Computed values

1. pyrite-type MgSe2: derived from diffusion Monte Carlo on cohesion (with LDA's fixed nodes) and from the RPA on formation and cohesion (on r²SCAN's orbitals) shortfall of the RPA's cohesive energy 0.14 eV per atom
2. orthorhombic IrLaO3 (No. 62): r2SCAN net magnetic moment 0.00 μB/atom